crystal & case & functional & remark & log10 of the equilibrium fractional coverage by the intact molecule, ignoring reactions (250 °C) \\
\hline
amorphous Si3N4 with 4.3 NH2 and 4.3 NH per 100 Å² of surface & RuO4 adsorbed on a full inhibitor layer of trichloro(propyl)silane (bound by Si(nPr)Cl3 + H* → SiC3H7Cl2* + HCl; 2.6 per nm²), 1.16 nm² periodic slab, gas held at 10 Pa & transition-state theory on HSE06-D3(BJ)//r2SCAN+rVV10 & not checked against measurements; one patch of a glass that a learned potential made; the slab has a lower form; with estimated vibrations & -8.4 \\